At the PBEsol ΔSCF on r2SCAN+rVV10 geometries level, a surface Al atom (bonded to 3 O, and to Si of the adsorbate; 0.5 Å above the adsorbate-free surface's top heavy atom) beside intact adsorbed SiH2 on bare α-Al₂O₃ (0001) substrate (areal coverage of 0.73 per square nanometer) (remark: its lab check passed, but had no case like this; its calibration, in a metal, may not carry over; at best metastable, as a reacted form is lower) shows an Al 2p3/2 BE (vs. E_vac of the adsorbate-free surface, one-point calibration to experiment) of 78.20 eV. According to PBEsol ΔSCF on r2SCAN+rVV10 geometries, a surface Al atom (bonded to 9 Al, and to B of the adsorbate; 0.1 Å above the adsorbate-free surface's top heavy atom) beside the adsorbed product of the step BH3 → BH2* + H* on bare Al(111) (coverage 0.91 per nm²) (remark: its lab check passed, but had no case like this; the product may have lower forms) has a binding energy of the Al 2p3/2 photoemission line (zero at the Fermi level, calibrated using one measured line) of 72.52 eV and an Al 2p3/2 binding energy shift relative to the substrate peak of -0.12 eV. According to PBEsol ΔSCF on r2SCAN+rVV10 geometries, a surface Al atom (bonded to 6 Ni and 4 Al, and to Mg of the adsorbate; 0.1 Å below the adsorbate-free surface's top heavy atom) beside adsorbed MgCp2 (with a ligand detached from its metal) on bare NiAl(110) (coverage 1.08 per nm²) (remark: its lab check passed, but had no case like this; partly dissociated, with a bond stretched by over 18%; its calibration, in a metal, may not carry over) has a binding energy of the Al 2p3/2 photoemission line (zero at the Fermi level, calibrated using one measured line) of 72.38 eV. At the r2SCAN ΔSCF on r2SCAN+rVV10 geometries level, a surface Al atom (bonded to 3 N and F; 1.8 Å below the adsorbate-free surface's top heavy atom) beside intact adsorbed HCl on AlN(0001), with three F for every four top Al atoms (coverage 1.00 per nm²) (remark: its lab check passed, but had no case like this; the slab has an unscreened polarization field; the slab's own field lowers the top's lines by roughly 0.55 eV against the substrate's; its calibration, in a metal, may not carry over; at best metastable, as a reacted form is lower; a bond of the surface opens) shows an Al 2p3/2 BE (vs. E_vac of the adsorbate-free surface, one-point calibration to experiment) of 81.14 eV.